With r2SCAN, we obtain for RhRa3O6 (C2/m, monoclinic) a per-atom electron population of the occupied Rh(4d) states of 6.4, a barycentre of the filled part of the Rh 4d band referenced to the valence band edge E_v of -4.64 eV, a per-atom electron population of the occupied O(2p) states of 5.1 and a barycentre of the filled part of the O 2p band referenced to the valence band edge E_v of -1.84 eV.
Calculations on LiYb2OsO6 (P21/c) with r2SCAN yield a per-atom electron population of the occupied Yb(5d) states of 1.1, a barycentre of the filled part of the Yb 5d band referenced to the valence band edge E_v of -4.33 eV, a per-atom electron population of the occupied Yb(4f) states of 13.2, a barycentre of the filled part of the Yb 4f band referenced to the valence band edge E_v of -1.68 eV, a per-atom electron population of the occupied Os(5d) states of 5.2 and a barycentre of the filled part of the Os 5d band referenced to the valence band edge E_v of -4.75 eV.
With r2SCAN+rVV10, we obtain for C11H11ClN2O6S (P-1, triclinic) a per-atom electron population of the occupied C(2p) states of 2.8, a barycentre of the filled part of the C 2p band referenced to the valence band edge E_v of -4.51 eV, a per-atom electron population of the occupied H(1s) states of 0.6, a barycentre of the filled part of the H 1s band referenced to the valence band edge E_v of -5.87 eV, a per-atom electron population of the occupied O(2p) states of 4.7 and a barycentre of the filled part of the O 2p band referenced to the valence band edge E_v of -3.30 eV.
With r2SCAN, we obtain for BeAu2 (I4/mmm, tetragonal) a per-atom electron population of the occupied Au(5d) states of 9.6 and a centroid of the occupied Au 5d PDOS (E_F = 0) of -5.19 eV.
With r2SCAN, we obtain for TlNa2KF6 (R3, rhombohedral) a per-atom electron population of the occupied K(3p) states of 6.0, a barycentre of the filled part of the K 3p band referenced to the valence band edge E_v of -9.22 eV, a per-atom electron population of the occupied Tl(6s) states of 0.7, a barycentre of the filled part of the Tl 6s band referenced to the valence band edge E_v of -4.07 eV, a per-atom electron population of the occupied Tl(6p) states of 0.5 and a barycentre of the filled part of the Tl 6p band referenced to the valence band edge E_v of -1.95 eV.
Calculations on GaInCa2O5 (Cmc2_1, orthorhombic) with r2SCAN yield a per-atom electron population of the occupied In(5s) states of 0.6, a barycentre of the filled part of the In 5s band referenced to the valence band edge E_v of -4.55 eV, a per-atom electron population of the occupied In(5p) states of 0.7, a barycentre of the filled part of the In 5p band referenced to the valence band edge E_v of -2.68 eV, a per-atom electron population of the occupied Ga(4s) states of 0.5 and a barycentre of the filled part of the Ga 4s band referenced to the valence band edge E_v of -5.36 eV.
With r2SCAN+rVV10, we obtain for RbHg2Cl5 (P21/m) a per-atom electron population of the occupied Rb(4p) states of 6.0, a barycentre of the filled part of the Rb 4p band referenced to the valence band edge E_v of -8.83 eV, a per-atom electron population of the occupied Hg(5d) states of 9.9, a barycentre of the filled part of the Hg 5d band referenced to the valence band edge E_v of -5.34 eV, a per-atom electron population of the occupied Cl(3p) states of 5.6 and a barycentre of the filled part of the Cl 3p band referenced to the valence band edge E_v of -1.52 eV.
Calculations on Ba2TeS (R-3m) with r2SCAN+rVV10 yield a per-atom electron population of the occupied S(3p) states of 5.5 and a barycentre of the filled part of the S 3p band referenced to the valence band edge E_v of -1.50 eV.
With r2SCAN+rVV10, we obtain for Rb2HgTiS4 (Fddd) a per-atom electron population of the occupied Rb(4p) states of 6.0, a barycentre of the filled part of the Rb 4p band referenced to the valence band edge E_v of -10.67 eV, a per-atom electron population of the occupied Hg(5d) states of 9.9, a barycentre of the filled part of the Hg 5d band referenced to the valence band edge E_v of -6.79 eV, a per-atom electron population of the occupied Ti(3d) states of 2.7 and a per-atom electron population of the occupied S(3p) states of 4.9.
With r2SCAN, we obtain for ZnCu4Ca2Ge3 (P-4m2, tetragonal) a per-atom electron population of the occupied Ge(4p) states of 3.7 and a centroid of the occupied Ge 4p PDOS (E_F = 0) of -2.89 eV.
Calculations on TiMoGe4 (Cmmm) with r2SCAN yield a per-atom electron population of the occupied Ti(3d) states of 3.0, a centroid of the occupied Ti 3d PDOS (E_F = 0) of -1.50 eV, a per-atom electron population of the occupied Mo(4d) states of 5.5, a centroid of the occupied Mo 4d PDOS (E_F = 0) of -2.21 eV, a per-atom electron population of the occupied Ge(4s) states of 1.4 and a centroid of the occupied Ge 4s PDOS (E_F = 0) of -8.30 eV.
Calculations on Pr4O4(AsO4)Br (P42/m) with r2SCAN yield a per-atom electron population of the occupied Pr(5d) states of 1.2, a barycentre of the filled part of the Pr 5d band referenced to the valence band edge E_v of -1.79 eV, a per-atom electron population of the occupied As(4s) states of 0.5, a barycentre of the filled part of the As 4s band referenced to the valence band edge E_v of -8.18 eV, a per-atom electron population of the occupied As(4p) states of 1.2 and a barycentre of the filled part of the As 4p band referenced to the valence band edge E_v of -4.79 eV.
Calculations on C12H18Dy2N2NiO20 (P-1, triclinic) with r2SCAN+U+rVV10 yield a per-atom electron population of the occupied N(2p) states of 3.7, a barycentre of the filled part of the N 2p band referenced to the valence band edge E_v of -5.16 eV, a per-atom electron population of the occupied H(1s) states of 0.5, a barycentre of the filled part of the H 1s band referenced to the valence band edge E_v of -6.20 eV, a per-atom electron population of the occupied Dy(5d) states of 1.2 and a barycentre of the filled part of the Dy 5d band referenced to the valence band edge E_v of -4.58 eV.
Calculations on In3AuBa3Ge2 (P-62m, hexagonal) with r2SCAN yield a per-atom electron population of the occupied Ba(5p) states of 6.0, a centroid of the occupied Ba 5p PDOS (E_F = 0) of -13.44 eV, a per-atom electron population of the occupied Au(5d) states of 9.7, a centroid of the occupied Au 5d PDOS (E_F = 0) of -4.37 eV, a per-atom electron population of the occupied In(5s) states of 1.4 and a centroid of the occupied In 5s PDOS (E_F = 0) of -5.06 eV.
With r2SCAN, we obtain for Al9La2Ca (R-3m, rhombohedral) a per-atom electron population of the occupied La(5d) states of 2.5, a centroid of the occupied La 5d PDOS (E_F = 0) of -2.22 eV, a per-atom electron population of the occupied La(4f) states of 0.2, a centroid of the occupied La 4f PDOS (E_F = 0) of -1.40 eV, a per-atom electron population of the occupied Al(3p) states of 2.2 and a centroid of the occupied Al 3p PDOS (E_F = 0) of -3.46 eV.
Calculations on Ag2SbTe3 (Immm, orthorhombic) with r2SCAN+rVV10 yield a per-atom electron population of the occupied Ag(4d) states of 9.8, a centroid of the occupied Ag 4d PDOS (E_F = 0) of -4.31 eV, a per-atom electron population of the occupied Sb(5s) states of 1.8, a centroid of the occupied Sb 5s PDOS (E_F = 0) of -9.23 eV, a per-atom electron population of the occupied Sb(5p) states of 2.8 and a per-atom electron population of the occupied Te(5s) states of 1.9.
With r2SCAN, we obtain for InAuSc (P6_3/mmc, hexagonal) a per-atom electron population of the occupied Sc(3d) states of 1.9, a centroid of the occupied Sc 3d PDOS (E_F = 0) of -2.35 eV, a per-atom electron population of the occupied Au(5d) states of 9.6, a centroid of the occupied Au 5d PDOS (E_F = 0) of -5.30 eV, a per-atom electron population of the occupied In(5s) states of 1.2 and a centroid of the occupied In 5s PDOS (E_F = 0) of -6.06 eV.
With r2SCAN, we obtain for SrZn4Ga2 (Cmmm) a per-atom electron population of the occupied Zn(3d) states of 10, a centroid of the occupied Zn 3d PDOS (E_F = 0) of -7.74 eV, a per-atom electron population of the occupied Ga(4s) states of 1.5, a centroid of the occupied Ga 4s PDOS (E_F = 0) of -6.68 eV, a per-atom electron population of the occupied Ga(4p) states of 3.2 and a centroid of the occupied Ga 4p PDOS (E_F = 0) of -2.83 eV.
With r2SCAN+rVV10, we obtain for SnPd2Te3 (P-3m1, trigonal) a per-atom electron population of the occupied Te(5s) states of 1.8, a centroid of the occupied Te 5s PDOS (E_F = 0) of -11.76 eV, a per-atom electron population of the occupied Te(5p) states of 4.1 and a centroid of the occupied Te 5p PDOS (E_F = 0) of -3.51 eV.
With r2SCAN, we obtain for CaBiO(PO4) (P-1) a per-atom electron population of the occupied O(2p) states of 5.1 and a barycentre of the filled part of the O 2p band referenced to the valence band edge E_v of -2.78 eV.
Calculations on In3CuPd6 (P2_1/m, monoclinic) with r2SCAN yield a per-atom electron population of the occupied Pd(4d) states of 9.4, a centroid of the occupied Pd 4d PDOS (E_F = 0) of -2.93 eV, a per-atom electron population of the occupied Cu(3d) states of 9.8, a centroid of the occupied Cu 3d PDOS (E_F = 0) of -2.23 eV, a per-atom electron population of the occupied In(5s) states of 1.0 and a centroid of the occupied In 5s PDOS (E_F = 0) of -6.54 eV.
Calculations on Y2MgPt4Zn3 (P-4m2) with r2SCAN yield a per-atom electron population of the occupied Y(4d) states of 2.1, a centroid of the occupied Y 4d PDOS (E_F = 0) of -2.87 eV, a per-atom electron population of the occupied Pt(5d) states of 9.2, a centroid of the occupied Pt 5d PDOS (E_F = 0) of -3.40 eV, a per-atom electron population of the occupied Zn(3d) states of 10 and a centroid of the occupied Zn 3d PDOS (E_F = 0) of -7.38 eV.
Calculations on V2Sn2TiS6 (C2/m, monoclinic) with r2SCAN yield a per-atom electron population of the occupied Ti(3d) states of 2.6, a centroid of the occupied Ti 3d PDOS (E_F = 0) of -3.50 eV, a per-atom electron population of the occupied Sn(5s) states of 1.7, a centroid of the occupied Sn 5s PDOS (E_F = 0) of -6.41 eV, a per-atom electron population of the occupied Sn(5p) states of 1.9 and a per-atom electron population of the occupied V(3d) states of 3.7.
Calculations on Mo3Co2Cs2O12 (P2_12_12_1, orthorhombic) with r2SCAN+U yield a per-atom electron population of the occupied O(2p) states of 4.9 and a barycentre of the filled part of the O 2p band referenced to the valence band edge E_v of -2.88 eV.
With r2SCAN+U, we obtain for MnGe2F6 (P2_1/c, monoclinic) a per-atom electron population of the occupied F(2p) states of 5.6 and a barycentre of the filled part of the F 2p band referenced to the valence band edge E_v of -4.48 eV.
Calculations on Ag2Sr2F7 (C2/m, monoclinic) with r2SCAN yield a per-atom electron population of the occupied Ag(4d) states of 9.6, a barycentre of the filled part of the Ag 4d band referenced to the valence band edge E_v of -1.69 eV, a per-atom electron population of the occupied F(2p) states of 5.7 and a barycentre of the filled part of the F 2p band referenced to the valence band edge E_v of -3.20 eV.
Calculations on Au14AgGe (Amm2, orthorhombic) with r2SCAN yield a per-atom electron population of the occupied Ag(4d) states of 9.8, a centroid of the occupied Ag 4d PDOS (E_F = 0) of -4.75 eV, a per-atom electron population of the occupied Au(5d) states of 9.8, a centroid of the occupied Au 5d PDOS (E_F = 0) of -4.33 eV, a per-atom electron population of the occupied Ge(4s) states of 1.8 and a centroid of the occupied Ge 4s PDOS (E_F = 0) of -8.18 eV.
Calculations on AlGa2Fe5 (I4/mmm, tetragonal) with r2SCAN yield a per-atom electron population of the occupied Al(3p) states of 2.6 and a centroid of the occupied Al 3p PDOS (E_F = 0) of -4.03 eV.
With r2SCAN, we obtain for UKO2S (P4mm, tetragonal) a per-atom electron population of the occupied K(3p) states of 6.0, a barycentre of the filled part of the K 3p band referenced to the valence band edge E_v of -12.70 eV, a per-atom electron population of the occupied U(6d) states of 1.8, a barycentre of the filled part of the U 6d band referenced to the valence band edge E_v of -3.92 eV, a per-atom electron population of the occupied U(5f) states of 2.6 and a barycentre of the filled part of the U 5f band referenced to the valence band edge E_v of -1.66 eV.
Calculations on Pb3PtBa (I4mm, tetragonal) with r2SCAN yield a per-atom electron population of the occupied Pb(6p) states of 2.7 and a centroid of the occupied Pb 6p PDOS (E_F = 0) of -2.65 eV.
Calculations on Heusler SnMnRu2 with r2SCAN yield a per-atom electron population of the occupied Ru(4d) states of 7.6, a centroid of the occupied Ru 4d PDOS (E_F = 0) of -2.31 eV, a per-atom electron population of the occupied Mn(3d) states of 5.5, a centroid of the occupied Mn 3d PDOS (E_F = 0) of -2.81 eV, a per-atom electron population of the occupied Sn(5s) states of 1.3 and a centroid of the occupied Sn 5s PDOS (E_F = 0) of -8.58 eV.
Calculations on GaFeZr4 (P4/mcc, tetragonal) with r2SCAN yield a per-atom electron population of the occupied Zr(4d) states of 3.1, a centroid of the occupied Zr 4d PDOS (E_F = 0) of -1.31 eV, a per-atom electron population of the occupied Fe(3d) states of 6.7, a centroid of the occupied Fe 3d PDOS (E_F = 0) of -2.42 eV, a per-atom electron population of the occupied Ga(4s) states of 1.1 and a centroid of the occupied Ga 4s PDOS (E_F = 0) of -6.44 eV.